Simulation summary

[r2SCAN+U] AlGaCoO₄ (P4₁22), at a temperature of 300 K: a-axis lattice thermal conductivity = 19 W/m·K, κ_lat (b axis) = 19 W/m·K, c-axis lattice thermal conductivity = 21 W/m·K
[r2SCAN+U and HSE06] potassium cobalt formate (P6₃22): static dielectric constant ε0 = 5.8
[r2SCAN+SOC] DyOF (R-3m), electrons: maximum PF/τ at 300 K = 19 ×10¹⁰ W/(m K² s), maximum PF/τ at 600 K = 35 ×10¹⁰ W/(m K² s), maximum PF/τ at 900 K = 48 ×10¹⁰ W/(m K² s)
[r2SCAN+SOC] MgZn7Se8 (F-43m), electrons: maximum PF/τ at 300 K = 1.5 ×10¹⁰ W/(m K² s), maximum PF/τ at 600 K = 4.0 ×10¹⁰ W/(m K² s), maximum PF/τ at 900 K = 7.2 ×10¹⁰ W/(m K² s)
[DFT-r2SCAN] ZnBeSe2 (Cm), at 600 K: κL along a in a single 100 nm grain = 3.6 W/m·K, intragranular κ_lat along the b axis (grain size 100 nm) = 5.4 W/m·K, lattice contribution to the thermal conductivity along c within one grain of size 100 nm = 4.0 W/m·K
[r2SCAN+rVV10 and r2SCAN] AlAgSiSe₄ (I-4) (remark: signs depend on the cell's orientation): piezoelectric charge constant (d14) = -6.6 pC/N, piezoelectric charge constant (d15) = -4.8 pC/N, piezoelectric charge constant (d31) = 0.8 pC/N, piezoelectric charge constant (d36) = -8.3 pC/N
[DFT-r2SCAN] Bi₂Ba₂Si₄O₁₃ (C2/c): average on-site force constant of Ba = 93 N/m, average on-site force constant of Bi = 212 N/m, average on-site force constant of Si = 723 N/m, average on-site force constant of O = 285 N/m
[DFT-r2SCAN] TiSc₂O₅ (Cmc2₁): E_form = -3.66 eV per atom
[r2SCAN+U] VAlO₃ (P2₁/m): specific isochoric heat capacity cv at T = 298 K = 0.670 J/(g K)
[r2SCAN+rVV10] SnCd₂GeAs₄ (I-4), at a temperature of 300 K: 50% quantile of the κL-weighted phonon frequency distribution = 26 cm^-1, 90% quantile of the κL-weighted phonon frequency distribution = 75 cm^-1
[r2SCAN+U] BaMo₂O₁₆P₄ (P2₁/c): rms vibrational amplitude of Ba in the a direction at 298 K = 0.088 Å, rms vibrational amplitude of Ba in the b direction at 298 K = 0.196 Å, r.m.s. amplitude of thermal vibration of Ba along the c-axis at T = 298 K = 0.109 Å, rms vibrational amplitude of Mo in the a direction at 298 K = 0.067 Å, rms vibrational amplitude of Mo in the b direction at 298 K = 0.067 Å, r.m.s. amplitude of thermal vibration of Mo along the c-axis at T = 298 K = 0.082 Å
[r2SCAN+rVV10 and r2SCAN] selenium monosulfide (P1): maximum longitudinal piezoelectric modulus e = 0.54 C/m2, effective d33 along the optimum direction = 76.2 pC/N, maximum shear piezoelectric coefficient d = 142 pC/N, hydrostatic piezoelectric strain coefficient (magnitude) = 13.2 pC/N, maximum g33 over all directions = 682 mV m/N, largest squared thickness coupling factor = 20.8 %
[DFT-r2SCAN] GaPSeS₃ (P1), at a temperature of 600 K: ω at 50% κph accumulation (100 nm grains) = 51 cm^-1, ω at 90% κph accumulation (100 nm grains) = 102 cm^-1
[DFT-r2SCAN] RuNb₃Ti₂ (P6₃/mmc): electron-phonon resistivity at 300 K = 47.0 μΩ·cm
[r2SCAN+rVV10] BiAsO₃ (P2₁/c), at a temperature of 300 K: cubic force at classical thermal amplitudes (% of harmonic) = 15, 4ph percentage of the scattering rate of heat-carrying modes = 14, Wigner coherence term as a percentage of total κL = 12
[r2SCAN+SOC] B2CS (I-42d), electrons: absolute Seebeck coefficient S(T = 300 K) at doping level N = 1e+18 cm⁻³ = -474 uV/K, absolute Seebeck coefficient S(T = 300 K) at doping level N = 1e+19 cm⁻³ = -278 uV/K, absolute Seebeck coefficient S(T = 300 K) at doping level N = 1e+20 cm⁻³ = -111 uV/K, absolute Seebeck coefficient S(T = 300 K) at doping level N = 1e+21 cm⁻³ = -27 uV/K